Computed values

(113)-oriented ScMgAl2 surface [P42/mmc] / r2SCAN+rVV10 / surface energy 1.5 J/m2
(11-20)-oriented manganous sulfide surface [P63/mmc] / DFT (r2SCAN) / surface energy 0.6 J/m2
(102)-oriented NaCa2Zn4N4F surface [P21/m] / DFT (r2SCAN) / surface energy 0.8 J/m2
BaSrSi [F-43m], (331) surface / r2SCAN+rVV10 / surface energy 0.6 J/m2
(121)-oriented YTcRu surface [Imma] / DFT (r2SCAN) / surface energy 2.0 J/m2
Ir3Sn2Bi [P-62m], (10-10) surface / DFT (r2SCAN) / surface energy 1.4 J/m2
Sr3PbO4 [I-43m], (310) surface / DFT (r2SCAN) / surface energy 0.7 J/m2
(0001)-oriented Hf3CN surface [R3m] / DFT (r2SCAN) / surface energy 2.3 J/m2
(110)-oriented Re2OsAl2 surface [I4/mmm] / DFT (r2SCAN) / surface energy 2.6 J/m2
(10-14)-oriented Ag2Te3 surface [R-3m] / r2SCAN+rVV10 (remark: perhaps lowered by a distortion) / surface energy 0.5 J/m2
(011)-oriented LaSeS surface [P21/c] / DFT (r2SCAN) / surface energy 0.6 J/m2
(213)-oriented Ag2CuSbTe4 surface [I-42m] / r2SCAN+rVV10 / surface energy 0.4 J/m2
(010)-oriented CoGeTe surface [Pbca], non-spin-polarized / r2SCAN+rVV10 / surface energy 1.1 J/m2
(10-10)-oriented zirconium(III) nitride surface [P63/mmc] / DFT (r2SCAN) / surface energy 2.1 J/m2
BePO2N [Cm], (40-1) surface / DFT (r2SCAN) (remark: may be polar) / surface energy 1.3 J/m2
K6Mg3As4S12 [I-43d], (310) surface / DFT (r2SCAN) (remark: perhaps lowered by a distortion) / surface energy 0.3 J/m2
(230)-oriented Be3WN4 surface [Pmn21] / DFT (r2SCAN) / surface energy 1.1 J/m2
Rb2Sn2O3 [I213], (310) surface / DFT (r2SCAN) (remark: may be polar) / surface energy 0.6 J/m2
(100)-oriented CoNi2Si6 surface [C2/c], non-spin-polarized / DFT (PBEsol) / surface energy 1.4 J/m2
HfZrBe4 [P6/mmm], (10-13) surface / DFT (PBEsol) / surface energy 2.4 J/m2
(310)-oriented In18O19 surface [Imm2] / DFT (r2SCAN) / surface energy 0.7 J/m2
Th2SBr2 [R-3m], (0001) surface / r2SCAN+rVV10 / surface energy 0.1 J/m2
(001)-oriented HgTi2O5 surface [P-1] / DFT (r2SCAN) / surface energy 0.3 J/m2
Sr2PtInGaAs3 [P3m1], (01-11) surface / DFT (r2SCAN) / surface energy 0.8 J/m2
(100)-oriented scandium monotelluride surface [Fm-3m] / DFT (r2SCAN) / surface energy 0.3 J/m2
(112)-oriented Pt2AgCd surface [I4/mmm] / DFT (r2SCAN) / surface energy 1.2 J/m2
(210)-oriented AlTiSbO6 surface [P42nm] / r2SCAN+U / surface energy 1.5 J/m2
(101)-oriented Ta2MoO6 surface [P42/mnm] / DFT (r2SCAN) / surface energy 1.6 J/m2
(101)-oriented AuZn2 surface [Pnma] / DFT (r2SCAN) / surface energy 0.8 J/m2
(0001)-oriented Cu2SCl surface [P-3m1] / DFT (r2SCAN) / surface energy 0.0 J/m2
(0001)-oriented Be2(NH3)B4N4F4 surface [P3] / r2SCAN+rVV10 (remark: may be polar) / surface energy 0.2 J/m2
(101)-oriented Pb2Re2O9 surface [I-4] / DFT (r2SCAN) (remark: perhaps lowered by a distortion) / surface energy 0.2 J/m2